Computed values

r2SCAN meta-GGA gives hexagonal GaRuMg2 [P63/mmc, no. 194] a formation energy from the elements of -0.2 eV per atom.
r2SCAN meta-GGA predicts that monoclinic PuSr2K2O6 [C2/m, no. 12] has a formation energy from the elements of -2.6 eV per atom.
r2SCAN+rVV10 predicts that monoclinic Zr2CeK3Se6 [C2/m, no. 12] has a formation energy from the elements of -1.7 eV per atom.
r2SCAN meta-GGA predicts that Sc6Ag5Zn [Cmmm] has a formation energy from the elements of -0.3 eV per atom.